First-principles data

With r2SCAN+rVV10, we obtain for the reaction O-SiH3* + MeOH → O-SiH2(OMe)* + H2 (co-reactant's ligand exchange; following O-H* + SiH3(NiPr2) → O-SiH3* + HNiPr2; the grafted Si is bonded to one O of the surface) on α-cristobalite SiO2(101) with a single-silanol density of 4.9 nm⁻² (computational cell spanning 1.63 nm^2) a vacuum-referenced highest occupied level of the reacted slab once any volatile product has desorbed of -7.52 eV, an E_LUMO of the reacted slab vs. vacuum (any gas-phase product removed) of -1.24 eV and a post-step minus pre-step surface dipole moment per cell (outward positive, any released gas excluded) of 0.20 e Å.